trigonal Fe2Co2PtNi(10-10) surface (P-3m1, trigonal), film 14.0 angstroms in thickness by r²SCAN => magnetic moment 1.85 μ_B/atom
trigonal Li2ReBr6 (P-31m, trigonal), sheet, 2 monolayers by rVV10 (remark: not the ground state) => magnetic moment 0.33 μ_B/atom
monoclinic Co2TeO3Cl2 (P21/m, monoclinic) by rVV10 (remark: doubtful: it relaxed to a cell whose proportions differ from the given one's by over 8%) => magnetic moment 0.75 μ_B/atom
Heusler Co2MnGa (Fm-3m), (110) surface, 6.0 Å film by r²SCAN => magnetic moment 1.41 μ_B/atom
K2IrCl2Br4 (C2/m), (001) surface, 17.5 Å film by r²SCAN => magnetic moment 0.11 μ_B/atom
tetragonal TiMnRh2(110) surface (P4/mmm, tetragonal), film 4.3 angstroms in thickness by r²SCAN => magnetic moment 1.10 μ_B/atom
monoclinic VNbO4(001) surface (P2/c, monoclinic), film 7.5 angstroms in thickness by PBEsol => magnetic moment 0.33 μ_B/atom
tetragonal Zr3RuFe2(101) surface (P4/mmm, tetragonal), film 9.0 angstroms in thickness by HSE06 => magnetic moment 0.37 μ_B/atom
CdI2-type VBr2, sheet, layer number N = 1 by MS0 (remark: not the ground state) => magnetic moment 1.00 μ_B/atom
cubic LaFeF6(001) surface (Fm-3m, cubic), film 4.3 angstroms in thickness by PBEsol+U+SOC => magnetic moment 0.62 μ_B/atom
monoclinic CoPd2Ni5 (C2/m, monoclinic) by r²SCAN => magnetic moment 0.78 μ_B/atom
Sr2MnO3F (P4/nmm) by PBEsol (remark: not the ground state) => magnetic moment 0.57 μ_B/atom
NbRu2Fe (P4/mmm) by mBEEF => magnetic moment 1.10 μ_B/atom
trigonal WCo4Al(10-10) surface (P-3m1, trigonal), film 8.0 angstroms in thickness by HSE06 => magnetic moment 1.34 μ_B/atom
tetragonal CaCoF4(001) surface (I41/a, tetragonal), film 8.2 angstroms in thickness by PBEsol => magnetic moment 0.50 μ_B/atom
NpOSe (P4/nmm), (100) surface, 5.7 Å film by PBEsol => magnetic moment 1.00 μ_B/atom